Relaxed structures from a DFT study of a Ge vacancy near the interface of SiO2 on Si0.75Ge0.25(001) strained to Si

They can include metastable forms and reference structures, such as a clean host or a free molecule. Learned potentials proposed many of the starting structures, and made any amorphous part.

A periodic cell (Ge19H6O69Si113, charge +2), relaxed in r2SCAN:
207
Lattice="10.8886 0 0 0 10.8886 0 0.5327 0.1803 30.2467" pbc="T T T"
O 2.787 8.247 0.141
O 8.323 2.726 0.282
Si 4.426 4.128 0.63
Si 1.646 7.14 0.563
Si 3.927 9.34 0.602
Si 1.276 1.298 0.669
Si 7.45 7.385 0.74
Si 9.124 9.129 0.708
Si 7.227 1.622 0.819
Si 9.405 3.813 0.874
Si 2.826 5.429 1.846
Si 0.077 8.224 1.94
Si 5.584 8.199 1.943
Si 2.837 0.079 1.951
Si 8.261 5.557 2.036
Si 8.275 10.857 2.09
Si 0.06 2.63 2.157
Si 5.692 2.903 2.176
Si 4.188 6.802 3.222
Si 4.233 1.423 3.319
Si 1.501 4.09 3.306
Si 1.483 9.558 3.281
Si 9.715 6.819 3.359
Si 6.846 9.548 3.397
Si 9.593 1.315 3.47
Si 6.918 4.359 3.594
Si 2.875 2.762 4.678
Ge 0.13 5.404 4.745
Si 8.253 8.128 4.671
Si 2.873 8.157 4.666
Si 8.277 2.791 4.793
Ge 0.095 10.807 4.808
Ge 5.502 10.904 4.775
Ge 6.883 6.608 5.947
Ge 1.517 1.355 6.133
Ge 1.516 6.824 6.111
Si 4.164 9.479 6.119
Ge 6.939 1.38 6.156
Si 4.12 3.987 6.244
Si 9.69 4.025 6.171
Si 9.582 9.438 6.161
Si 5.531 8.058 7.408
Si 0.135 2.682 7.545
Si 5.588 2.735 7.548
Si 8.284 5.358 7.473
Si 2.872 5.475 7.529
Si 10.989 8.138 7.509
Si 2.848 10.839 7.514
Si 8.291 10.85 7.524
Si 9.619 6.774 8.831
Si 6.918 9.441 8.808
Si 9.635 1.334 8.903
Si 4.164 1.353 8.854
Si 1.522 4.02 8.869
Si 6.958 4.06 8.91
Si 4.215 6.81 8.908
Si 1.469 9.491 8.871
Ge 10.989 5.377 10.224
Si 8.284 8.125 10.197
Ge 5.532 10.843 10.205
Si 2.89 2.719 10.265
Si 8.303 2.706 10.287
Ge 5.574 5.415 10.289
Si 2.844 8.18 10.259
Ge 10.995 10.834 10.285
Ge 1.497 6.766 11.641
Si 9.587 9.444 11.622
Ge 1.528 1.348 11.668
Ge 6.885 1.361 11.668
Si 4.22 4.045 11.686
Si 9.658 4.034 11.685
Ge 6.974 6.809 11.69
Si 4.158 9.546 11.661
Si 11.041 2.7 13.037
Si 2.899 5.41 13.046
Si 10.927 8.077 12.987
Si 5.555 8.22 12.983
Si 8.219 10.79 12.969
Si 5.537 2.741 13.136
Si 8.339 5.41 13.081
Si 2.861 10.886 13.118
Si 9.596 1.269 14.227
Si 1.413 9.41 14.291
Si 1.552 4.04 14.397
Si 4.253 6.87 14.351
Si 6.874 9.506 14.423
Si 4.185 1.396 14.549
Si 6.976 4.104 14.48
Si 9.644 6.779 14.491
Si 10.889 10.734 15.566
Si 8.374 2.631 15.685
Si 2.798 8.145 15.683
Ge 11.087 5.391 15.807
Ge 5.771 5.724 15.812
Si 8.261 8.193 15.796
Si 3.023 2.952 15.931
Ge 5.574 10.897 15.898
O 1.057 0.88 16.271
Si 10.072 3.598 16.971
Si 7.294 1.149 17.146
Si 4.209 4.585 17.067
Si 1.81 6.561 17.113
Si 3.943 9.6 17.081
Si 9.413 9.736 17.087
Si 0.805 1.985 17.436
O 2.315 2.602 17.422
Ge 6.927 7.166 17.501
O 3.031 5.594 17.618
O 8.366 10.889 17.627
H 3.001 10.536 17.755
O 5.035 3.978 18.324
H 9.624 3.977 18.32
O 6.808 2.009 18.438
O 1.103 7.203 18.423
O 10.001 8.955 18.397
Si 5.318 8.562 18.613
O 11.196 1.191 18.75
Si 6.326 3.405 19.108
O 7.554 4.472 19.142
O 9.59 6.416 19.175
Si 10.636 7.668 19.169
Si 8.015 6.021 19.39
O 5.916 9.861 19.435
O 4.733 7.53 19.748
Si 10.926 1.237 20.347
O 5.844 3.12 20.602
O 9.337 1.182 20.711
O 11.046 8.142 20.653
O 0.683 2.612 20.862
Si 5.636 10.415 20.946
O 4.653 0.802 21.011
O 7.748 6.339 20.968
O 0.712 10.78 20.96
O 3.263 2.987 21.239
Si 4.546 7.673 21.363
Si 4.716 2.355 21.469
O 7.046 10.887 21.548
O 1.586 4.975 21.628
Si 10.943 9.446 21.612
O 3.024 7.276 21.725
Si 8.597 0.258 21.834
Si 1.78 3.356 21.78
O 4.928 9.201 21.762
O 9.364 9.721 21.865
O 5.508 6.669 22.174
Si 7.008 6.128 22.407
Si 2.318 6.08 22.556
O 6.992 4.572 22.871
O 5.218 2.543 22.999
O 0.799 9.168 23.008
O 8.725 0.978 23.268
O 1.505 2.823 23.28
O 3.462 5.26 23.36
O 7.672 7.003 23.6
O 1.325 6.692 23.667
Si 6.208 3.52 23.835
H 1.958 3.23 24.024
Si 0.653 8.067 24.178
O 9.999 7.769 24.467
Si 8.094 1.232 24.723
O 7.214 2.588 24.689
O 5.34 4.378 24.905
Si 3.93 5.153 24.891
Si 8.566 7.248 24.925
O 7.196 10.831 25.171
O 1.335 8.608 25.525
O 2.758 4.269 25.597
O 4.084 6.617 25.553
O 9.333 1.462 25.742
O 8.705 5.836 25.731
O 7.957 8.386 25.922
O 5.448 8.888 26.02
H 2.813 10.603 26.059
Si 6.907 9.593 26.179
O 0.773 2.707 26.38
Si 2.134 9.445 26.647
Si 4.547 7.697 26.666
Si 10.165 2.268 26.853
Si 2.036 3.588 26.862
O 9.375 3.645 27.218
Si 8.966 5.219 27.199
O 3.236 8.418 27.295
O 3.115 2.642 27.609
O 5.289 4.175 27.676
O 6.988 10.237 27.687
O 5.388 6.862 27.792
O 1.092 9.982 27.778
O 1.593 4.753 27.888
O 10.177 6.077 27.897
O 5.366 1.46 27.966
O 10.353 1.235 28.107
O 7.608 5.388 28.063
Si 4.575 2.837 28.258
Si 6.026 5.474 28.329
Si 6.165 0.271 28.724
Si 0.548 5.579 28.781
Si 11.018 10.801 28.773
O 9.898 9.786 29.393
O 1.391 6.776 29.484
O 5.128 10.193 29.528
H 7.705 7.294 29.561
O 7.133 1.025 29.783
H 2.341 2.429 29.937
O 4.466 3.107 29.868
O 10.831 4.609 29.922
O 5.783 5.387 29.949
O 0.947 0.354 30.106

A periodic cell (Ge19H6O69Si113, charge +3, net moment 1 μB), relaxed in r2SCAN:
207
Lattice="10.8886 0 0 0 10.8886 0 0.5327 0.1803 30.2467" pbc="T T T"
O 2.811 8.211 0.17
O 8.353 2.67 0.301
Si 4.438 4.135 0.638
Si 1.682 7.099 0.61
Si 3.936 9.335 0.602
Si 1.289 1.29 0.681
Si 7.458 7.381 0.726
Si 9.144 9.106 0.717
Si 7.241 1.576 0.819
Si 9.461 3.767 0.835
Si 2.844 0.069 1.949
Si 2.871 5.431 1.891
Si 8.315 5.527 1.934
Si 0.102 8.23 1.942
Si 5.579 8.198 1.9
Si 5.701 2.849 2.127
Si 8.311 10.819 2.123
Si 0.084 2.619 2.177
Si 4.225 1.433 3.315
Si 1.531 4.086 3.317
Si 4.266 6.821 3.311
Si 9.722 6.769 3.327
Si 1.476 9.575 3.304
Si 6.781 9.548 3.388
Si 9.617 1.297 3.495
Si 7.03 4.262 3.475
Si 8.405 8.301 4.534
Si 2.854 8.191 4.627
Si 2.92 2.804 4.707
Ge 0.162 5.417 4.748
Ge 5.497 0.047 4.785
Si 8.308 2.76 4.762
Ge 0.134 10.839 4.802
Ge 5.673 5.653 4.944
Ge 1.542 1.406 6.118
Si 9.667 4.059 6.127
Ge 1.547 6.839 6.111
Si 4.151 9.49 6.09
Ge 6.931 1.416 6.16
Si 4.252 4.139 6.174
Si 9.6 9.472 6.181
Si 5.504 8.091 7.424
Si 5.539 2.74 7.543
Si 2.845 5.429 7.531
Si 8.302 5.359 7.515
Si 11.003 8.139 7.503
Si 2.845 10.856 7.535
Si 8.27 10.871 7.519
Si 11.001 2.708 7.558
Si 9.612 6.791 8.826
Si 6.908 9.442 8.796
Si 9.623 1.343 8.893
Si 4.178 1.362 8.858
Si 1.499 4.045 8.876
Si 6.924 4.066 8.888
Si 4.196 6.791 8.88
Si 1.465 9.502 8.866
Ge 10.974 5.373 10.239
Si 8.276 8.14 10.199
Si 2.838 8.189 10.247
Ge 5.512 10.845 10.214
Si 2.872 2.72 10.265
Si 8.299 2.716 10.279
Ge 5.56 5.422 10.286
Ge 10.986 10.845 10.286
Ge 1.49 6.777 11.634
Si 9.58 9.455 11.622
Ge 1.522 1.355 11.667
Ge 6.877 1.369 11.66
Si 4.207 4.049 11.679
Si 9.639 4.043 11.687
Ge 6.964 6.813 11.683
Si 4.152 9.54 11.659
Si 11.032 2.7 13.04
Si 2.89 5.418 13.037
Si 10.922 8.089 12.985
Si 5.543 8.217 12.982
Si 8.214 10.8 12.971
Si 5.528 2.749 13.128
Si 8.323 5.412 13.08
Si 2.847 10.889 13.117
Si 9.578 1.283 14.235
Si 1.41 9.409 14.295
Si 1.539 4.065 14.39
Si 4.237 6.875 14.356
Si 6.851 9.517 14.419
Si 4.193 1.395 14.538
Si 6.974 4.099 14.481
Si 9.64 6.773 14.482
Si 10.869 10.729 15.555
Si 8.368 2.638 15.705
Si 2.794 8.152 15.696
Ge 11.075 5.396 15.817
Ge 5.787 5.745 15.795
Si 8.215 8.157 15.768
Si 3.015 2.957 15.901
Ge 5.561 10.898 15.911
O 1.027 0.855 16.296
Si 10.075 3.6 16.986
Si 4.203 4.605 17.105
Si 1.795 6.575 17.12
Si 3.929 9.609 17.1
Si 9.372 9.716 17.106
Si 7.277 1.156 17.156
Si 0.809 1.986 17.449
O 2.327 2.604 17.394
O 3.017 5.598 17.626
Ge 6.918 7.17 17.559
O 8.346 10.884 17.625
H 2.986 10.547 17.767
O 5.041 3.986 18.332
H 9.631 3.982 18.336
O 1.099 7.217 18.431
O 9.981 8.944 18.398
O 6.796 2.01 18.45
Si 5.3 8.587 18.649
O 11.213 1.209 18.77
Si 6.327 3.404 19.133
O 7.553 4.474 19.145
O 9.595 6.416 19.184
Si 10.636 7.672 19.191
Si 8.03 6.01 19.43
O 5.905 9.887 19.449
O 4.742 7.538 19.773
Si 10.936 1.256 20.373
O 5.84 3.13 20.62
O 9.344 1.197 20.72
O 11.049 8.162 20.661
O 0.686 2.636 20.874
O 4.65 0.815 21.033
O 7.767 6.33 20.996
Si 5.639 10.436 20.972
O 0.72 10.795 20.977
O 3.264 3.005 21.247
Si 4.561 7.682 21.397
Si 4.711 2.368 21.497
O 1.592 4.995 21.648
Si 10.949 9.462 21.633
O 7.054 10.909 21.551
O 3.038 7.289 21.745
Si 8.605 0.274 21.85
Si 1.783 3.375 21.801
O 4.944 9.212 21.78
O 9.367 9.734 21.87
O 5.534 6.682 22.196
Si 7.026 6.124 22.442
Si 2.331 6.093 22.581
O 7.006 4.564 22.882
O 5.217 2.555 23.021
O 0.806 9.175 23.022
O 8.736 0.99 23.281
O 1.512 2.831 23.293
O 3.485 5.272 23.367
O 7.706 6.99 23.625
O 1.342 6.707 23.691
Si 6.22 3.521 23.857
H 1.975 3.221 24.042
Si 0.671 8.083 24.204
O 10.02 7.785 24.499
Si 8.103 1.228 24.741
O 7.217 2.581 24.707
O 5.366 4.399 24.918
Si 3.94 5.146 24.902
Si 8.591 7.247 24.957
O 7.208 10.819 25.17
O 1.365 8.637 25.536
O 2.781 4.217 25.565
O 4.06 6.599 25.588
O 9.338 1.457 25.761
O 8.744 5.839 25.764
O 7.962 8.378 25.942
O 5.447 8.871 25.995
H 2.832 10.629 26.105
Si 6.902 9.582 26.175
O 0.778 2.704 26.397
Si 4.549 7.695 26.675
Si 2.154 9.462 26.675
Si 10.172 2.263 26.872
Si 2.053 3.582 26.852
O 9.381 3.638 27.241
Si 8.981 5.213 27.233
O 3.252 8.429 27.317
O 3.122 2.64 27.618
O 5.284 4.193 27.686
O 6.965 10.223 27.683
O 1.638 4.8 27.828
O 5.408 6.876 27.8
O 1.104 9.978 27.809
O 5.402 1.49 27.994
O 10.183 6.058 27.965
O 10.361 1.23 28.124
O 7.615 5.382 28.082
Si 4.579 2.851 28.268
Si 6.033 5.485 28.338
Si 6.162 0.262 28.727
Si 0.587 5.537 28.788
Si 11.023 10.799 28.793
O 9.9 9.783 29.41
H 7.708 7.334 29.54
O 5.091 10.214 29.519
O 1.398 6.714 29.559
O 7.17 0.948 29.799
H 2.341 2.419 29.941
O 4.449 3.13 29.876
O 10.925 4.457 29.862
O 5.789 5.401 29.96
O 0.937 0.348 30.139

A periodic cell (Ge19H6O69Si113, charge +1, net moment 1 μB), relaxed in r2SCAN:
207
Lattice="10.8886 0 0 0 10.8886 0 0.5327 0.1803 30.2467" pbc="T T T"
O 2.757 8.216 0.168
O 8.36 2.622 0.272
Si 4.429 4.13 0.642
Si 1.649 7.086 0.64
Si 3.898 9.332 0.598
Si 1.294 1.277 0.708
Si 7.453 7.368 0.722
Si 9.137 9.095 0.741
Si 7.238 1.538 0.812
Si 9.472 3.72 0.806
Si 2.867 5.427 1.89
Si 8.349 5.489 1.882
Si 5.563 8.22 1.866
Si 2.825 0.048 1.983
Si 0.065 8.195 1.993
Si 5.701 2.817 2.096
Si 8.287 10.803 2.134
Si 0.079 2.597 2.193
Si 4.222 1.428 3.322
Si 1.532 4.076 3.322
Si 4.282 6.818 3.274
Si 1.458 9.549 3.338
Si 7.053 4.217 3.404
Si 9.65 6.751 3.359
Si 6.798 9.498 3.397
Si 9.619 1.264 3.51
Si 2.874 8.171 4.635
Si 2.958 2.837 4.723
Ge 0.147 5.41 4.741
Si 8.029 7.915 4.691
Ge 5.508 0.029 4.77
Si 8.319 2.754 4.757
Ge 5.907 5.818 4.81
Ge 10.952 10.754 4.843
Ge 1.527 1.391 6.105
Si 9.666 4.061 6.143
Si 4.372 4.253 6.114
Ge 1.54 6.834 6.111
Si 9.467 9.328 6.143
Si 4.164 9.493 6.103
Ge 6.938 1.407 6.154
Si 5.566 2.784 7.514
Si 2.899 5.456 7.506
Si 10.981 8.142 7.495
Si 2.849 10.871 7.535
Si 8.283 10.852 7.507
Si 0.133 2.715 7.558
Si 8.343 5.378 7.566
Si 5.493 8.21 7.564
Si 4.192 1.4 8.837
Si 9.635 1.344 8.884
Si 1.537 4.066 8.859
Si 6.944 4.074 8.901
Si 4.197 6.814 8.912
Si 9.651 6.796 8.87
Si 1.461 9.507 8.857
Si 6.924 9.518 8.874
Si 8.296 8.156 10.223
Ge 5.516 10.915 10.249
Si 2.89 2.739 10.263
Si 8.313 2.723 10.285
Ge 5.575 5.434 10.299
Ge 11.02 5.385 10.257
Si 2.833 8.207 10.268
Ge 10.996 10.855 10.287
Si 9.597 9.471 11.642
Ge 1.536 1.369 11.665
Ge 6.891 1.407 11.697
Si 4.219 4.063 11.695
Si 9.662 4.053 11.689
Ge 1.511 6.789 11.67
Ge 6.977 6.829 11.697
Si 4.16 9.57 11.665
Si 11.045 2.713 13.044
Si 10.935 8.102 13.008
Si 5.553 8.239 12.99
Si 8.225 10.818 12.986
Si 2.912 5.429 13.068
Si 8.34 5.424 13.089
Si 2.858 10.906 13.129
Si 5.537 2.776 13.161
Si 9.606 1.287 14.245
Si 1.422 9.43 14.311
Si 1.556 4.055 14.407
Si 4.269 6.888 14.369
Si 6.875 9.526 14.43
Si 6.981 4.133 14.5
Si 9.646 6.795 14.498
Si 4.185 1.416 14.56
Si 10.897 10.751 15.584
Si 8.378 2.65 15.7
Si 2.808 8.16 15.699
Ge 11.092 5.409 15.817
Ge 5.775 5.744 15.839
Si 8.267 8.214 15.802
Si 3.027 2.972 15.947
Ge 5.577 10.915 15.91
O 1.068 0.894 16.292
Si 10.077 3.617 16.982
Si 4.215 4.602 17.083
Si 1.817 6.575 17.121
Si 3.953 9.612 17.1
Si 9.418 9.753 17.095
Si 7.3 1.164 17.155
Si 0.809 2.004 17.448
O 2.318 2.623 17.442
Ge 6.938 7.183 17.51
O 3.033 5.607 17.64
O 8.369 10.903 17.643
H 3.016 10.543 17.787
O 5.029 3.983 18.345
H 9.639 3.993 18.337
O 1.109 7.219 18.432
O 9.999 8.967 18.41
O 6.811 2.019 18.452
Si 5.337 8.573 18.625
O 11.197 1.21 18.763
Si 6.328 3.416 19.116
O 7.555 4.485 19.149
O 9.598 6.424 19.187
Si 10.639 7.679 19.173
Si 8.019 6.035 19.393
O 5.93 9.874 19.453
O 4.764 7.54 19.769
Si 10.927 1.253 20.357
O 5.854 3.129 20.615
O 9.339 1.201 20.727
O 11.053 8.151 20.659
O 0.685 2.627 20.875
O 4.651 0.813 21.017
O 7.756 6.346 20.975
Si 5.641 10.431 20.957
O 0.71 10.793 20.971
O 3.268 3.003 21.24
Si 4.57 7.685 21.381
Si 4.72 2.367 21.474
O 1.592 4.991 21.636
Si 10.94 9.455 21.614
O 7.044 10.914 21.566
O 3.045 7.287 21.733
Si 8.6 0.268 21.844
Si 1.787 3.37 21.788
O 4.938 9.218 21.779
O 9.357 9.726 21.854
O 5.533 6.693 22.207
Si 7.03 6.13 22.418
Si 2.332 6.093 22.562
O 7.006 4.568 22.868
O 5.219 2.55 23.006
O 0.789 9.18 23.014
O 8.742 0.967 23.285
O 1.519 2.835 23.285
O 3.478 5.268 23.355
O 7.721 6.982 23.611
O 1.34 6.711 23.671
Si 6.221 3.521 23.835
H 1.984 3.23 24.031
Si 0.67 8.085 24.191
O 10.024 7.781 24.512
Si 8.097 1.22 24.736
O 7.221 2.58 24.685
O 5.363 4.392 24.899
Si 3.934 5.133 24.888
Si 8.589 7.243 24.952
O 7.188 10.821 25.168
O 2.776 4.196 25.544
O 1.377 8.643 25.515
O 4.045 6.584 25.58
O 9.33 1.444 25.759
O 8.742 5.839 25.766
O 7.948 8.38 25.924
O 5.431 8.854 25.964
H 2.833 10.626 26.117
Si 6.879 9.575 26.166
O 0.765 2.705 26.396
Si 4.539 7.683 26.663
Si 2.148 9.457 26.675
Si 2.043 3.582 26.843
Si 10.162 2.25 26.875
O 9.36 3.623 27.224
Si 8.971 5.201 27.235
O 3.244 8.416 27.307
O 3.109 2.638 27.609
O 5.265 4.194 27.665
O 6.918 10.203 27.674
O 1.639 4.823 27.791
O 5.406 6.871 27.781
O 1.086 9.965 27.794
O 5.393 1.493 27.976
O 10.171 6.032 27.976
O 10.354 1.211 28.115
O 7.598 5.367 28.066
Si 4.567 2.851 28.262
Si 6.018 5.477 28.334
Si 6.125 0.252 28.726
Si 0.583 5.508 28.794
Si 11.021 10.787 28.804
O 9.907 9.772 29.424
H 7.717 7.343 29.528
O 5.021 10.229 29.497
O 1.368 6.685 29.582
O 7.156 0.914 29.782
O 10.946 4.366 29.809
O 4.439 3.135 29.86
O 5.774 5.394 29.947
H 2.363 2.407 29.979
O 0.957 0.35 30.12

A periodic cell (Ge19H6O69Si113, charge -1, net moment 1 μB), relaxed in r2SCAN:
207
Lattice="10.8886 0 0 0 10.8886 0 0.5327 0.1803 30.2467" pbc="T T T"
O 2.738 8.246 0.211
O 8.28 2.756 0.313
Si 1.264 1.333 0.725
Si 4.396 4.145 0.688
Si 1.597 7.13 0.665
Si 3.901 9.34 0.668
Si 7.417 7.413 0.816
Si 9.107 9.137 0.792
Si 7.2 1.629 0.863
Si 9.38 3.837 0.916
Si 2.789 5.439 1.872
Si 2.806 0.089 1.979
Si 5.539 8.222 1.995
Si 8.263 5.582 2.08
Si 10.898 8.212 2.062
Si 8.25 10.871 2.143
Si 10.901 2.64 2.197
Si 5.673 2.898 2.187
Si 4.181 1.465 3.333
Si 1.462 4.106 3.334
Si 4.187 6.768 3.315
Si 1.427 9.602 3.338
Si 9.567 1.327 3.54
Si 6.832 9.555 3.467
Si 6.927 4.338 3.598
Si 9.548 6.881 3.552
Si 2.832 8.201 4.615
Si 2.85 2.794 4.722
Ge 5.476 0.071 4.764
Si 8.273 2.813 4.811
Ge 0.102 5.447 4.776
Ge 0.091 10.851 4.842
Si 8.051 8.18 5.003
Ge 5.547 5.763 5.082
Ge 1.557 1.357 6.135
Si 4.19 4.095 6.134
Ge 1.549 6.837 6.122
Si 4.247 9.408 6.062
Ge 6.929 1.404 6.179
Si 9.674 4.061 6.194
Si 9.6 9.486 6.181
Si 5.867 7.856 6.968
Si 5.543 2.758 7.528
Si 2.874 5.424 7.529
Si 8.317 5.419 7.542
Si 11.011 8.153 7.507
Si 2.925 10.793 7.493
Si 8.311 10.88 7.542
Si 0.16 2.694 7.556
Si 4.372 6.817 8.694
Si 6.931 9.353 8.675
Si 4.223 1.333 8.834
Si 9.665 1.347 8.906
Si 1.539 4.042 8.882
Si 6.975 4.05 8.88
Si 9.684 6.765 8.861
Si 1.527 9.476 8.85
Si 2.97 8.145 10.148
Ge 5.58 10.782 10.136
Si 2.919 2.695 10.239
Ge 5.591 5.423 10.227
Si 8.315 8.141 10.159
Si 8.327 2.711 10.277
Ge 11.036 5.372 10.256
Ge 11.04 10.824 10.262
Ge 1.562 1.343 11.65
Ge 6.917 1.321 11.624
Si 4.258 4.037 11.644
Ge 1.601 6.765 11.596
Ge 7.003 6.804 11.643
Si 9.629 9.434 11.595
Si 4.207 9.521 11.613
Si 9.676 4.04 11.683
Si 10.995 8.07 12.942
Si 8.264 10.778 12.95
Si 11.066 2.69 13.019
Si 2.954 5.395 13.028
Si 5.586 8.203 12.955
Si 5.572 2.724 13.093
Si 8.355 5.411 13.062
Si 2.898 10.865 13.081
Si 9.634 1.256 14.217
Si 4.298 6.857 14.337
Si 1.45 9.405 14.274
Si 1.586 4.032 14.372
Si 9.684 6.778 14.449
Si 6.907 9.492 14.393
Si 4.213 1.388 14.515
Si 6.999 4.095 14.453
Si 10.92 10.718 15.555
Si 8.397 2.622 15.663
Si 2.829 8.128 15.668
Ge 11.118 5.389 15.778
Ge 5.792 5.702 15.809
Si 8.292 8.181 15.774
Si 3.049 2.941 15.91
Ge 5.61 10.892 15.869
O 1.079 0.84 16.313
Si 10.094 3.599 16.939
Si 7.325 1.14 17.124
Si 4.229 4.572 17.054
Si 1.835 6.547 17.096
Si 3.982 9.588 17.057
Si 9.433 9.723 17.058
Si 0.823 1.989 17.425
O 2.335 2.598 17.414
Ge 6.952 7.151 17.483
O 3.048 5.575 17.627
O 8.396 10.882 17.626
H 3.053 10.514 17.764
O 5.04 3.955 18.331
H 9.656 3.975 18.297
O 6.835 1.994 18.434
O 1.122 7.182 18.422
O 10.017 8.945 18.388
Si 5.349 8.549 18.592
O 11.216 1.24 18.775
Si 6.343 3.389 19.091
Si 10.652 7.657 19.148
O 7.568 4.461 19.154
O 9.605 6.406 19.196
Si 8.021 6.019 19.379
O 5.938 9.847 19.443
O 4.75 7.534 19.752
Si 10.931 1.25 20.359
O 5.866 3.102 20.596
O 11.058 8.139 20.641
O 9.341 1.196 20.734
O 0.686 2.605 20.929
Si 5.641 10.413 20.936
O 4.65 0.797 21.006
O 7.755 6.325 20.973
O 0.705 10.779 20.962
O 3.275 2.993 21.237
Si 4.56 7.676 21.359
Si 4.73 2.353 21.457
Si 10.933 9.439 21.594
O 7.04 10.903 21.556
O 1.597 4.974 21.658
O 3.038 7.276 21.733
Si 8.594 0.258 21.839
Si 1.803 3.357 21.812
O 4.931 9.207 21.767
O 9.35 9.714 21.838
O 5.52 6.682 22.186
Si 7.019 6.131 22.41
Si 2.327 6.091 22.575
O 6.983 4.577 22.887
O 5.221 2.539 22.992
O 0.769 9.17 23.004
O 8.727 0.947 23.287
O 1.567 2.827 23.319
O 3.465 5.274 23.387
O 7.694 7 23.603
O 1.32 6.711 23.668
Si 6.199 3.516 23.842
H 1.984 3.265 24.068
Si 0.646 8.083 24.191
O 10 7.776 24.505
Si 8.097 1.225 24.743
O 7.213 2.58 24.678
O 5.322 4.357 24.913
Si 3.921 5.152 24.924
Si 8.559 7.25 24.953
O 7.193 10.834 25.198
O 1.354 8.644 25.509
O 2.733 4.283 25.615
O 4.087 6.618 25.57
O 9.343 1.479 25.739
O 8.692 5.839 25.753
O 7.935 8.394 25.929
O 5.428 8.89 26.032
H 2.814 10.615 26.118
Si 6.884 9.601 26.219
O 0.754 2.742 26.43
Si 4.535 7.699 26.698
Si 2.116 9.456 26.685
Si 10.148 2.273 26.891
Si 2.024 3.62 26.913
O 9.331 3.641 27.223
Si 8.951 5.224 27.234
O 3.212 8.409 27.306
O 3.112 2.665 27.621
O 5.283 4.183 27.689
O 6.95 10.242 27.713
O 5.38 6.865 27.806
O 1.042 9.977 27.776
O 1.603 4.807 27.914
O 10.176 6.072 27.9
O 5.347 1.464 27.992
O 10.318 1.217 28.111
O 7.59 5.403 28.076
Si 4.569 2.848 28.298
Si 6.01 5.478 28.375
Si 6.129 0.27 28.782
Si 0.531 5.593 28.838
Si 11.001 10.801 28.82
O 9.903 9.79 29.455
O 5.077 10.194 29.55
O 1.321 6.805 29.551
H 7.695 7.327 29.626
O 7.127 1.022 29.8
O 4.453 3.129 29.888
O 10.799 4.561 29.9
H 2.315 2.496 30.013
O 5.758 5.395 29.974
O 0.981 0.401 30.081
